First-principles data

MACE-MPA-0 (machine-learned potential) predicts that monoclinic Ba4Hg2AsP3 (Cm) has an enthalpy of formation of -0.81 eV per atom.

HSE06 predicts that rhombohedral Mg2Au4AgAl (R-3m) (remark: doubtful: it includes the strain energy of another functional's geometry) has an enthalpy of formation of -0.44 eV per atom.

PBEsol gives monoclinic YLu7C3N (Cm) an enthalpy of formation of -0.60 eV per atom.

PET-OMat-S (machine-learned potential) gives orthorhombic PbCdSn2Te3Se (Pmmm) an enthalpy of formation of -0.35 eV per atom.

r2SCAN gives monoclinic MnFeCo5 (P2/m) (remark: doubtful) an enthalpy of formation of 0.03 eV per atom.

SG4 gives monoclinic Mg4CuGa (C2/c) (remark: doubtful: it includes the strain energy of another functional's geometry) an enthalpy of formation of -0.08 eV per atom.

AM05 predicts that rhombohedral CoPd2Ni5 (R3m) (remark: doubtful: it includes the strain energy of another functional's geometry) has an enthalpy of formation of 0.09 eV per atom.

r2SCAN+SOC gives monoclinic Pt10GeSi4 (C2/m) (remark: doubtful: it includes the strain energy of another functional's geometry) an enthalpy of formation of -0.66 eV per atom.

LDA predicts that tetragonal Y5ScIn2N2 (I4/mmm) (remark: doubtful: it includes the strain energy of another functional's geometry) has an enthalpy of formation of -1.33 eV per atom.

HSE06 gives tetragonal BaCa3Mg4P4H4 (I4mm) an enthalpy of formation of -0.84 eV per atom.

r2SCAN gives orthorhombic V6NiPt3 (Amm2) an enthalpy of formation of -0.41 eV per atom.

PET-OMat-S (machine-learned potential) predicts that cubic TiNiCuAl (F-43m) has an enthalpy of formation of -0.49 eV per atom.

HSE06 gives tetragonal ScPd2In7 (I4/mmm) (remark: doubtful: it includes the strain energy of another functional's geometry) an enthalpy of formation of -0.49 eV per atom.

vdW-DF3-opt2 gives MgPb2SSe2 (Imm2) (remark: doubtful: it includes the strain energy of another functional's geometry) an enthalpy of formation of -0.83 eV per atom.

Experimentally, SnO2 (tetragonal, P42/mnm) has a formation enthalpy of -580.7 kJ/mol (298 K). r2SCAN+D3(BJ) gives orthorhombic SnO2 (Pnma) an enthalpy of formation of -1.79 eV per atom.

r2SCAN gives rhombohedral InAlS3 (R3c) an enthalpy of formation of -0.95 eV per atom.